First-principles data

Task: estimate the HSE06 result for ZnP2 (Pna21, #33).
Answer: formation energy -0.3 eV/atom
Measurements on ZnP2 (tetragonal, P41212) find a formation enthalpy of -101.7 kJ/mol, or -0.3513 eV/atom (298 K).

Q: What does r2SCAN give for Bi2MgO6 (P-31m, #162)?
A: The shear modulus (Hill average) is 51.80 GPa, the Young's modulus (Hill average) is 134.3 GPa, the elastic constant C11 is 227.8 GPa, the elastic constant C12 is 119.5 GPa, the elastic constant C13 is 63.54 GPa and the elastic constant C33 is 121.3 GPa.

Q: What does r2SCAN give for Ag2CdGeS2Se2 (Fmm2) (remark: doubtful)?
A: The hole mass (harmonic mean over directions) is 0.254 m_e.

Task: estimate the HSE06 result for Nb4WCr3N4 (Amm2) (-0.5% uniaxial strain along [100]).
Answer: density of states within about 0.4 eV of the Fermi level 0.269 states/eV per atom, energy relative to the unstrained cell 0.431 meV/atom and uniaxial stress, positive in tension -2.504 GPa